CuAuAl2Se4 in #82, at 2 gigapascals
functional: MVS
mean electron mass: 0.19 m_e

Cd2HfTiO6 in #146, uniaxial [0001] strain of +3%
functional: HSE06
mean electron mass: 0.69 m_e